When the (21-31) surface of Cu2MoO4 (space group R-3) is calculated with r²SCAN+U+rVV10, the γ_surf is 0.53 J m-2.
When the (111) surface plane of CoFeSb (space group F-43m, No. 216) is calculated with r2SCAN meta-GGA, the γ_surf is 1.47 J m-2.
When the (10-12) surface plane of Ca5P3 (space group P63/mcm, No. 193) is calculated with r²SCAN+rVV10, the γ_surf is 0.83 J m-2.
When the (211) surface plane of SnNiTa (space group F-43m, No. 216) (no spin) is calculated with r2SCAN meta-GGA, the γ_surf is 1.58 J m-2.
We ran r2SCAN meta-GGA on the (111) surface of Y3VPd12 (space group Im-3m) and found that its γ_surf is 1.51 J m-2.
We ran r²SCAN+rVV10 on the (11-20) surface plane of AgMgAc2SbAs2 (space group R3m, No. 160) and found that its γ_surf is 1.02 J m-2.
When the (110) surface of LiNiPd2 (space group P4/mmm) is calculated with DFT (PBEsol), the γ_surf is 1.78 J m-2.
We ran r2SCAN meta-GGA on the (110) surface of half-Heusler MnNiSb (space group F-43m) and found that its γ_surf is 1.31 J m-2.
We ran r2SCAN meta-GGA on the (11-20) surface plane of NiCo5 (space group P-62m, No. 189) and found that its γ_surf is 2.40 J m-2.
When the (211) surface plane of Ga3MnAs4 (space group P-43m, No. 215) is calculated with r2SCAN meta-GGA, the γ_surf is 0.75 J m-2.
When the (103) surface of Mo3Cr (space group P4/nmm) is calculated with r2SCAN meta-GGA, the γ_surf is 2.96 J m-2.
When the (112) surface plane of CuNiMn2 (space group I4/mmm, No. 139) is calculated with r2SCAN meta-GGA, the γ_surf is 1.80 J m-2.
We ran r²SCAN+U on the (11-22) surface of Fe3Sc2GaO9 (space group P-3c1) and found that its γ_surf is 1.39 J m-2.
When the (110) surface plane of ZrScCuS4 (space group Imma, No. 74) is calculated with r2SCAN meta-GGA, the γ_surf is 0.59 J m-2.
When the (10-10) surface of ZnMnO2 (space group P3m1) is calculated with r2SCAN meta-GGA, the γ_surf is 1.05 J m-2.
We ran r2SCAN meta-GGA on the (111) surface of Co2HfGe (space group Fm-3m) and found that its γ_surf is 2.38 J m-2.
When the (02-21) surface plane of Fe7Mo2Ti4 (space group R-3m, No. 166) is calculated with r2SCAN meta-GGA, the γ_surf is 2.69 J m-2.
We ran r2SCAN meta-GGA on the (210) surface plane of BiCaNa (space group P4/nmm, No. 129) and found that its γ_surf is 0.49 J m-2.
We ran r²SCAN+rVV10 on the (001) surface of InGaGe2Te (space group Imma) and found that its γ_surf is 0.75 J m-2.
When the (110) surface of KTcO(AsO4) (space group C2/c) is calculated with r2SCAN meta-GGA, the γ_surf is 0.39 J m-2.
We ran r²SCAN+rVV10 on the (110) surface plane of galena (lead(II) sulfide) and found that its γ_surf is 0.47 J m-2.
We ran r²SCAN+rVV10 on the (311) surface plane of SnPo (space group Fm-3m, No. 225) and found that its γ_surf is 0.41 J m-2.
When the (010) surface plane of Nb2FeMnLaCa2SrO12 (space group Cc, No. 9) is calculated with r2SCAN meta-GGA, the γ_surf is 1.79 J m-2.
When the (011) surface plane of AlNiCo3Si3 (space group Pm, No. 6) is calculated with r2SCAN meta-GGA, the γ_surf is 1.90 J m-2.
We ran r2SCAN meta-GGA on the (001) surface plane of Fe3Mn5C4 (space group Amm2, No. 38) and found that its γ_surf is 2.01 J m-2.
When the (111) surface plane of Ta4Sr2H13 (space group F-43m, No. 216) is calculated with r2SCAN meta-GGA, the γ_surf is 0.97 J m-2.
When the (331) surface plane of CoMnAs (space group F-43m, No. 216) is calculated with r2SCAN meta-GGA, the γ_surf is 1.60 J m-2.
When the (120) surface plane of ordered ZnSe0.5S0.5 (space group Pna21, No. 33) is calculated with r2SCAN meta-GGA, the γ_surf is 0.43 J m-2.
We ran r2SCAN meta-GGA on the (10-11) surface plane of CoFeSi (space group P-62m, No. 189) and found that its γ_surf is 2.28 J m-2.
We ran r²SCAN+rVV10 on the (110) surface of Pm3TlC (space group Pm-3m) (remark: perhaps lowered by a distortion) and found that its γ_surf is 1.19 J m-2.
When the (001) surface plane of aluminum oxide (space group P2/m, No. 10) is calculated with r2SCAN meta-GGA, the γ_surf is 0.80 J m-2. When Al2O3 (phase not stated) is measured, the mean surface energy is 0.905 J/m² (face).
When the (133) surface plane of dihafnium silicide (space group Fddd, No. 70) is calculated with r2SCAN meta-GGA, the γ_surf is 2.27 J m-2.